[LAK] WRh4 in I4/mmm, tetragonal: formation energy = -0.1 eV atom⁻¹
[r2SCAN] Nb2WCN2 in Amm2, orthorhombic: formation energy = -0.8 eV atom⁻¹
[TPSS] Sr2GaO4 in I4/mmm, on the lattice of Sr2AlO4 (remark: doubtful: the average over energy may be far from the value at the Fermi level itself, and can even change the other way): DOS near EF (about ±0.2 eV) = 1.351 states/eV per atom
[r2SCAN] LaAuCuGa in R3m, rhombohedral: DOS near EF (about ±0.2 eV) = 0.662 states/eV per atom, Fermi-surface average of vF = 4.107 10⁵ m/s, orientationally averaged unscreened plasma frequency = 4.504 eV, Drude ħω_p (ab-plane component) = 5.160 eV, c-axis Drude plasma frequency = 2.759 eV, mean ρ0 × λ over crystal directions = 13.51 10⁻¹⁶ Ω m²
[HSE06] Cs4H4TeS3 in Cm, monoclinic, using the Rb4H4TeS3 cell parameters: theoretical direct band gap = 2.083 eV
[r²SCAN+D3(BJ)] tellurium trioxide in R-3c, rhombohedral, +1.6% uniaxial deformation along [0001], cell otherwise fixed: energy difference ΔE with respect to the unstrained lattice = 2.459 meV atom⁻¹, stress along the uniaxial loading direction (positive for tension) = 4.878 GPa
[BEEF-vdW] KGaSn in P63/mmc, hexagonal (remark: doubtful: the smearing may have much effect on the result): lowest optical phonon frequency at Γ (imaginary shown as negative) = -26.09 cm⁻¹
[optB86b-vdW] ditantalum silicide in I4/mcm, tetragonal, (110) plane strained biaxially by -2.4%: theoretical Eg = 0.0 eV; vs experiment: unstrained Ta2Si (I4/mcm): band gap = 0 eV (metallic, no gap)
[LDA (VWN)] NbWGe in P-62m, hexagonal: DOS near EF (about ±0.2 eV) = 0.410 states/eV per atom
[PBEsol] Au2Ag5 in C2/m, monoclinic: formation energy = 0.0 eV atom⁻¹
[HSE06] Li2InGaSe4 in I-4, tetragonal, +3% uniaxial deformation along [001], cell otherwise fixed: theoretical direct band gap = 2.775 eV
[r²SCAN+D3(BJ)] TlCl2Br in Cm, monoclinic: effective mass of electrons = 0.50 m_e
[SOGGA] ScHfSb in P4/nmm: atomic volume = 22 Å3/atom
[r2SCAN] Ba2IrZnN in P4/mmm, tetragonal, uniaxially strained by +2% along [110] (remark: without LO-TO splitting): highest-frequency Γ mode without LO–TO splitting = 792 cm⁻¹
[PBEsol] GaNbO4 in I-4m2: K0 = 181 GPa
[r2SCAN] TiN2O6F2 in P-3, trigonal (remark: doubtful): hole effective mass (harmonic mean over directions) = 2.157 m_e
[PET-OMat-S (machine-learned potential)] SrCaNBr in P-3m1, trigonal: VRH shear modulus G = 30.86 GPa, Young's modulus (Voigt–Reuss–Hill average) = 76.31 GPa, C11 = 95.23 GPa, C12 = 30.54 GPa, C13 = 23.75 GPa, C33 = 88.25 GPa
[r2SCAN] PbSiS2Se2 in C2: average distance from the Pb site to its 4 nearest neighbors = 2.611 angstrom
[HSE06] TaSn3S5Te3 in Pm, monoclinic: DOS near EF (about ±0.4 eV) = 0.169 states/eV per atom
[PET-OMAD-S (machine-learned potential)] Pb3HgSTe3 in Amm2, orthorhombic: K0 = 30 GPa
[PBEsol] TaTiGe in I4/mmm, tetragonal (remark: without LO-TO splitting): highest-frequency Γ mode without LO–TO splitting = 388 cm⁻¹
[r2SCAN] TeSeO6 in R-3, rhombohedral, +2.4% uniaxial deformation along [0001], cell otherwise fixed (remark: without LO-TO splitting): highest-frequency Γ mode without LO–TO splitting = 764 cm⁻¹
[PBEsol] LiAgIn2Te4 in I-4, tetragonal, using the LiAgGa2Te4 cell parameters: lowest optical phonon frequency at Γ (imaginary shown as negative) = 11.72 cm⁻¹
[HSE06] Mg3AlN3 in P4/mmm (remark: without LO-TO splitting): highest-frequency Γ mode without LO–TO splitting = 1019 cm⁻¹
[r2SCAN] Hg4SSe2Te in Cmmm, on the lattice of Eu4SSe2Te (remark: without LO-TO splitting): highest-frequency Γ mode without LO–TO splitting = 108 cm⁻¹
[MS-PBEl] CaNiZn in Imma, orthorhombic, using the CaNiAu cell parameters: DOS near EF (about ±0.2 eV) = 0.643 states/eV per atom
[PBEsol] VPtGa in P-62m, hexagonal: DOS near EF (about ±0.2 eV) = 0.977 states/eV per atom, near-EF spin polarization = 19.34 %, VRH shear modulus G = 68.78 GPa, Young's modulus (Voigt–Reuss–Hill average) = 185.3 GPa, C11 = 312.6 GPa, C12 = 200.4 GPa
[r2SCAN] magnesium hexafluorostannate in C2/m, monoclinic (remark: without LO-TO splitting): highest-frequency Γ mode without LO–TO splitting = 642 cm⁻¹
[PBEsol] Sr2Mg2PdPtSi4 in C222: longitudinal acoustic velocity (polycrystalline average) = 5.349 km s⁻¹, polycrystalline shear wave velocity = 3.118 km s⁻¹, θD from elastic constants = 385.2 K
[MACE-MPA-0 (machine-learned potential)] CrIr3 in Pm-3m, +2% uniaxial strain along [111]: atomic volume = 14 Å3/atom
[PBEsol] Ir2CrGaO8 in Immm, orthorhombic: K0 = 250 GPa
[MACE-MPA-0 (machine-learned potential)] LiSrZnF6 in P312, trigonal, (0001) plane strained biaxially by +0.75%: atomic volume = 14 Å3/atom